We ran r2SCAN+rVV10 with independent particles and HSE06's gap on tetragonal CsGa₂SbSe₂ (P4̄m2, tetragonal) and found that its high-frequency dielectric constant ε_∞ in the independent-particle approximation is 7.57, its polarization-dependent absorption edge shift is 0.59 eV, its photovoltaic efficiency limit for an absorber thickness of 500 nm is 25.2 % and its abs. coeff. (589 nm) is 2.72 per μm.
When Cs4ZrTe3Se (P21/m) is calculated with r2SCAN+rVV10 with independent particles and HSE06's gap, the high-frequency dielectric constant ε_∞ in the independent-particle approximation is 4.64, the Abbe number V_d is 7.4, the polarization-dependent absorption edge shift is 0.13 eV, the photovoltaic efficiency limit for an absorber thickness of 500 nm is 3.4 % and the abs. coeff. (589 nm) is 0.00 per μm.
We ran r2SCAN with independent particles and r2SCAN's gap on trigonal CsAg₂HS₂ (P3m1, trigonal) and found that its high-frequency dielectric constant ε_∞ in the independent-particle approximation is 5.71 and its polarization-dependent absorption edge shift is 1.41 eV.
We ran r2SCAN+rVV10 with independent particles and G0W0's gap on trigonal AlSnO₃ (P3̄1m, trigonal) and found that its high-frequency dielectric constant ε_∞ in the independent-particle approximation is 3.34.
We ran r2SCAN+rVV10 with independent particles and HSE06's gap on triclinic Y₆NiI₁₀ (P1̄, triclinic) and found that its high-frequency dielectric constant ε_∞ in the independent-particle approximation is 7.48, its polarization-dependent absorption edge shift is 0.05 eV, its photovoltaic efficiency limit for an absorber thickness of 30 nm is 11.5 % and its abs. coeff. (589 nm) is 1.66 per μm.
When orthorhombic GaO (Cmc2₁, orthorhombic) is calculated with r2SCAN+rVV10 with independent particles and HSE06's gap, the high-frequency dielectric constant ε_∞ in the independent-particle approximation is 3.83, the Abbe number V_d is 15.3, the polarization-dependent absorption edge shift is 1.47 eV, the photovoltaic efficiency limit for an absorber thickness of 500 nm is 4.7 % and the abs. coeff. (589 nm) is 0.00 per μm.
We ran r2SCAN with independent particles and G0W0's gap on trigonal Li₃LaSb₂ (P3̄m1, trigonal) and found that its high-frequency dielectric constant ε_∞ in the independent-particle approximation is 12.33.
When hexagonal CsZnSb (P6₃/mmc, hexagonal) is calculated with r2SCAN+rVV10 with independent particles and r2SCAN+rVV10's gap, the high-frequency dielectric constant ε_∞ in the independent-particle approximation is 9.73 and the polarization-dependent absorption edge shift is 0.96 eV.
We ran r2SCAN+rVV10 with independent particles and G0W0's gap on cubic MgInCl₃ (Pm3̄m, cubic) and found that its high-frequency dielectric constant ε_∞ in the independent-particle approximation is 3.50, its Abbe number V_d is 33.7, its polarization-dependent absorption edge shift is 0.00 eV and its abs. coeff. (230 nm) is 0.00 per μm.
When monoclinic Sn₂WO₅ (C2/m, monoclinic) is calculated with r2SCAN with independent particles and HSE06's gap, the high-frequency dielectric constant ε_∞ in the independent-particle approximation is 4.70, the Abbe number V_d is 17.2, the polarization-dependent absorption edge shift is 0.15 eV, the photovoltaic efficiency limit for an absorber thickness of 500 nm is 0.5 % and the abs. coeff. (589 nm) is 0.00 per μm.
When trigonal AsPSe₃ (P3, trigonal) is calculated with r2SCAN+rVV10 with independent particles and HSE06's gap, the high-frequency dielectric constant ε_∞ in the independent-particle approximation is 16.79, the polarization-dependent absorption edge shift is 0.04 eV and the abs. coeff. (589 nm) is 32.07 per μm.
We ran r2SCAN with independent particles and G0W0's gap on rhombohedral Ba₃Ge₂O₄Te₃ (R3m, rhombohedral) and found that its high-frequency dielectric constant ε_∞ in the independent-particle approximation is 4.53, its Abbe number V_d is 16.8, its polarization-dependent absorption edge shift is 0.19 eV, its photovoltaic efficiency limit for an absorber thickness of 500 nm is 0.9 % and its abs. coeff. (285 nm) is 15.77 per μm.